formula; symmetry; system; theory; surface energy per unit area [J m-2]
(010)-oriented monoclinic Ga2AlAsTe3 surface; Cm; 4.1 Å thick film; PET-OMat-S (machine-learned potential); 0.3
tetragonal barium yttrium cobalt phosphide (BaYCo4P4); P4/mmm; (101) surface, 3.5 Å thick film; PBEsol+SOC; 1.5
(110)-oriented tetragonal intermetallic Sc3CoIn2 surface; P4/mmm; 4.5 Å thick film; PBEsol; 1.2
MgCd3S3Se; Cm; (010) surface, 10.3 Å film; HSE06; 0.4